First-principles data

[mBEEF] trigonal Mg2HgCdTe4 (P3m1, No. 156): CBM effective mass = 0.09 mₑ
[r2SCAN+rVV10] tetragonal Ir5Ni3 (I-4m2, No. 119), -2.4% biaxial strain in the (001) plane: calculated energy band gap = 0.0 eV
[r2SCAN] rhombohedral CdAl2SiO6 (R3, No. 146): mass density = 5.118 g cm⁻³, mean nearest-neighbor separation = 1.851 Å, length of lattice vector a = 4.981 Å, lattice parameter c = 26.32 Å
[PBEsol] tetragonal NiGaSe2 (P-4m2, No. 115): electronic DOS in a window of about ±0.2 eV centered on the Fermi energy = 0.643 states/eV per atom, mean carrier speed at the Fermi energy = 3.095 10⁵ m/s, VRH shear modulus G = 23.90 GPa, Hill Young's modulus E_H = 64.86 GPa, c11 = 99.34 GPa, c12 = 55.21 GPa
[rev-vdW-DF2] hexagonal RbZrBr3 (P6_3/mmc, No. 194), on the lattice of RbTiBr3: electronic DOS in a window of about ±0.2 eV centered on the Fermi energy = 0.565 states/eV per atom
[HSE06] orthorhombic MnRh2WO8 (Cmmm, No. 65), -2.4% biaxial strain in the (100) plane: calculated energy band gap = 0.0 eV
[r2SCAN+D3(BJ)] hexagonal NbW3S4Se4 (P-6m2, No. 187), -3% biaxial strain in the (0001) plane: electronic DOS in a window of about ±0.4 eV centered on the Fermi energy = 0.254 states/eV per atom, strain energy per atom = 30.60 meV/atom, average in-plane normal stress (+ tensile, − compressive) = -8.401 GPa
[MS-PBEl] tetragonal BaHfSe3 (I4/mcm, No. 140): calculated min. direct gap = 1.177 eV
[PBEsol] monoclinic Pb2UP2O10 (C2/m, No. 12): wavenumber of the lowest-lying optical phonon at the Brillouin zone centre (negative if imaginary) = -71.56 cm-1, average high-frequency dielectric constant = 3.530, mean long-wavelength refractive index = 1.879
[RPA@r2SCAN] monoclinic NiGe (C2/m, No. 12): E − E(P213) = -33.54 meV/atom
[LDA] Cu3AgGe2S4Se2 (P1) (remark: doubtful: the gap is so narrow that the bands may be inverted): harmonic mean of the directional hole effective masses = 0.174 mₑ
[r2SCAN+D3(BJ)] C6H12AgN2O8 (P-1), -1.2% biaxial strain in the (001) plane: electronic DOS in a window of about ±0.4 eV centered on the Fermi energy = 0.097 states/eV per atom, strain energy per atom = 0.242 meV/atom, average in-plane normal stress (+ tensile, − compressive) = -0.377 GPa
[rev-vdW-DF2] trigonal TiPt2Se3Te3 (P31m, No. 157): E_form = -0.5 eV/atom
[r2SCAN+rVV10] trigonal Fr2HfH6 (P-3m1, No. 164): calculated min. direct gap = 2.500 eV
[r2SCAN+SOC] hexagonal Sb3Se4 (P6_3/m, No. 176): E_form = -0.1 eV/atom
[MACE-MPA-0 (machine-learned potential)] tetragonal EuSe2 (I4/mmm, No. 139): E_form = -1.4 eV/atom
[MACE-MPA-0 (machine-learned potential)] tetragonal SnGe2Si13 (P-42m, No. 111) (remark: without LO-TO splitting): maximum zone-center phonon frequency (no LO-TO splitting) = 407 cm-1
[MS-PBEl] tetragonal TiMn2Pt (P4/mmm, No. 123), spins up-down-up-down: net magnetization = 0.0 Bohr magnetons per atom
[r2SCAN] Nb2S3Te, two-dimensional crystal, +1.6% uniaxial strain along a shortest lattice vector, other dimensions held (remark: doubtful): electron work function = 5.9 eV
[rVV10] orthorhombic C3H5F5NNb (Pna2_1, No. 33) (remark: without LO-TO splitting): maximum zone-center phonon frequency (no LO-TO splitting) = 3081 cm-1
[PET-MAD-S 1.6 (machine-learned potential)] LaHg2Cd (Fm-3m): E_form = -0.5 eV/atom
[MACE-MPA-0 (machine-learned potential)] monoclinic Ni2Cu4In7Sn (Pm, No. 6): wavenumber of the lowest-lying optical phonon at the Brillouin zone centre (negative if imaginary) = 43.08 cm-1
[HSE06] Ag2InGaO4 (P312): absorption edge at α = 10 μm⁻¹ = 4.235 eV, R at 589 nm = 14.70 %, index of refraction n for 589 nm light = 2.243, k at 589 nm = 0.002, index of refraction n for 193 nm light = 1.584, k at 193 nm = 1.378
[HSE06+D3(BJ)] triclinic C15H26O3S (P1, No. 1), at 0.5 GPa: calculated energy band gap = 5.7 eV